Simulation summary

## CuBe<sub>4</sub> in I4/m, No. 87, spin-orbit: if heavy
isotropic Eliashberg theory in r²SCAN results
T<sub>c</sub> from the isotropic Eliashberg equations using r2SCAN with any SOC correction applied: 1.2 K

## Ti<sub>5</sub>Si<sub>3</sub> (pentatitanium trisilicide) in I4/mcm, No. 140, spin-orbit: if heavy
isotropic Eliashberg theory in r²SCAN results
T<sub>c</sub> from the isotropic Eliashberg equations using r2SCAN with any SOC correction applied: 0.2 K

## TiPt8 in I4/mmm, spin-orbit: if heavy
Eliashberg theory (on r²SCAN's linear response, with PBEsol's spin-orbit correction) results
T<sub>c</sub> from the isotropic Eliashberg equations using r2SCAN with any SOC correction applied: 0.0 K
anisotropic Eliashberg T<sub>c</sub> (r2SCAN, with any spin-orbit correction): 0.1 K
r2SCAN e-ph coupling parameter λ (incl. SOC correction, if any): 0.36
α²F-weighted log-average phonon energy from r2SCAN, including any correction for SOC: 12.8 meV
r2SCAN electronic specific heat coefficient γ, including any spin-orbit correction: 27.14 mJ/(mol K²)
electron–phonon coupling constant times mean square phonon energy: 78 meV²

## LiMg6B2 in P-6m2, spin-orbit: if heavy
isotropic Eliashberg theory in r²SCAN results
T<sub>c</sub> from the isotropic Eliashberg equations using r2SCAN with any SOC correction applied: 0.1 K

## Au<sub>4</sub>Be<sub>3</sub> in Im-3m, No. 229, spin-orbit: if heavy
Eliashberg theory (on r²SCAN's linear response, with PBEsol's spin-orbit correction) results
T<sub>c</sub> from the isotropic Eliashberg equations using r2SCAN with any SOC correction applied: 4.5 K
anisotropic Eliashberg T<sub>c</sub> (r2SCAN, with any spin-orbit correction): 4.6 K
r2SCAN e-ph coupling parameter λ (incl. SOC correction, if any): 0.89
α²F-weighted log-average phonon energy from r2SCAN, including any correction for SOC: 9.5 meV
r2SCAN electronic specific heat coefficient γ, including any spin-orbit correction: 9.38 mJ/(mol K²)
defect-free London length λ<sub>L</sub> calculated with r2SCAN, including the spin-orbit correction if any: 36 nm

## Hf<sub>4</sub>MoN<sub>2</sub> in I4/mmm, No. 139, spin-orbit: if heavy
Eliashberg theory (on r²SCAN's linear response, with PBEsol's spin-orbit correction) results
T<sub>c</sub> from the isotropic Eliashberg equations using r2SCAN with any SOC correction applied: 10.4 K
anisotropic Eliashberg T<sub>c</sub> (r2SCAN, with any spin-orbit correction): 12.1 K
r2SCAN e-ph coupling parameter λ (incl. SOC correction, if any): 2.54
α²F-weighted log-average phonon energy from r2SCAN, including any correction for SOC: 3.4 meV
r2SCAN electronic specific heat coefficient γ, including any spin-orbit correction: 34.61 mJ/(mol K²)
defect-free London length λ<sub>L</sub> calculated with r2SCAN, including the spin-orbit correction if any: 85 nm

## Sc<sub>4</sub>BC<sub>4</sub> in I4/mmm, No. 139, spin-orbit: if heavy
isotropic Eliashberg theory in r²SCAN results
T<sub>c</sub> from the isotropic Eliashberg equations using r2SCAN with any SOC correction applied: 0.0 K

## TaCoNiB₂ in I4̄m2, no. 119, spin-orbit: if heavy
Eliashberg theory (on r²SCAN's linear response, with PBEsol's spin-orbit correction) results
T<sub>c</sub> from the isotropic Eliashberg equations using r2SCAN with any SOC correction applied: 0.0 K
anisotropic Eliashberg T<sub>c</sub> (r2SCAN, with any spin-orbit correction): 0.0 K
electron-phonon coupling constant λ: 0.30
logarithmic average phonon frequency ω<sub>log</sub>: 27.1 meV
r2SCAN electronic specific heat coefficient γ, including any spin-orbit correction: 5.86 mJ/(mol K²)
λ⟨ω²⟩ (r2SCAN, with any SOC correction): 492 meV²

## ScZr<sub>6</sub>N<sub>8</sub> in Fm-3m, No. 225
isotropic Eliashberg theory in r²SCAN results
T<sub>c</sub> from the isotropic Eliashberg equations using r2SCAN with any SOC correction applied: 1.9 K

## Nb2MoSe in P4/nmm, spin-orbit: if heavy
isotropic Eliashberg theory in r²SCAN results
T<sub>c</sub> from the isotropic Eliashberg equations using r2SCAN with any SOC correction applied: 9.6 K

## BaMgBe₄ in P6/mmm, no. 191, spin-orbit: if heavy
isotropic Eliashberg theory in r²SCAN results
T<sub>c</sub> from the isotropic Eliashberg equations using r2SCAN with any SOC correction applied: 1.9 K

## Mo<sub>4</sub>BP<sub>3</sub> in P6<sub>3</sub>/mmc, No. 194, spin-orbit: if heavy
isotropic Eliashberg theory in r²SCAN results
T<sub>c</sub> from the isotropic Eliashberg equations using r2SCAN with any SOC correction applied: 3.6 K